Calculated properties

CuGe2Zn3O6 in P4mm (at 6 GPa) was studied in rev-vdW-DF2, where its lattice constant a equals 3.810 Å, its lattice constant c equals 10.54 Å, its density equals 5.436 g/cm³, its mean distance to the nearest neighbour equals 2.009 Å, its shortest distance from O to its first shell of neighbours equals 1.937 Å and its longest distance from O to its first shell of neighbours equals 2.130 Å.
A sheet of MoSeTe was studied in DFT-PBEsol (remark: doubtful), where its electron affinity equals 4.15 eV.
Cr2Nb4Ge5 in Ibam was studied in DFT-PBE, where its energy of formation equals -0.29 eV per atom.
Within DFT-PBE, Nb2AsP in Cm (+1% uniaxial strain along [100]) is found to have a longest distance from Nb to its first shell of neighbours of 2.647 Å and a mean transverse strain of -0.252 %.